First-principles data

| compound | space group | case | method | result |
|---|---|---|---|---|
| Nb15Fe16Sb16 | P-42m | - | DFT-r2SCAN | theoretical density 8.42 g/cm^3; energy above the convex hull of competing phases 49 meV atom⁻¹; cohesive energy per atom 4.71 eV per atom; DOS at the Fermi level 0.24 per eV per atom |
| BaCr5Fe3 | P-3m1, no. 164 | - | DFT-r2SCAN | formation energy per atom 0.10 eV per atom |
| ZrO(C2O4) | C2/c | - | r²SCAN+rVV10 | volume 12.4 Å³ per atom |
| ScPtZn2 | Pmmn, no. 59 | - | DFT-r2SCAN | computed energy band gap 0.00 eV |
| NaTa2Se | P4/nmm, no. 129 | no spin | DFT-r2SCAN | modulus of elasticity in shear 24.4 GPa; modulus of elasticity 64 GPa |
| Ca5VP4 | P1 | - | DFT-r2SCAN | largest atomic magnetic moment 2.04 μ_B; volume magnetization μ0M 0.00 T; E(lowest non-FM order) − E(FM) -3 meV per magnetic atom |
| Ba3La2V5O15 | P4/mmm, no. 123 | double counting: fixed, bands: r2scan, kelvin: 600 | r²SCAN+DMFT at 600 K with a fixed double counting | magnetic-ion character at the poorer band edge in DMFT, set to 0 if gapless or if a wide band determines the gap 0.00 % |
| Ti2RhCu2Ge2Si2 | Cmcm | - | DFT-r2SCAN | theoretical density 6.85 g/cm^3; energy above the convex hull of competing phases 159 meV atom⁻¹; cohesive energy per atom 4.79 eV per atom; DOS at the Fermi level 0.44 per eV per atom |
| Zr6ZnO | P-1, no. 2 | - | DFT-r2SCAN | net spin moment 0.00 μB per atom |
| HfVZn2 | Pmn21, no. 31 | - | DFT-r2SCAN | net spin moment 0.00 μB per atom |
| CrGe3 | Pmma | - | DFT-r2SCAN | formation energy per atom 0.07 eV per atom |
| La3Mn2C3 | I4/mmm, no. 139 | - | DFT-r2SCAN | formation energy per atom -0.10 eV per atom |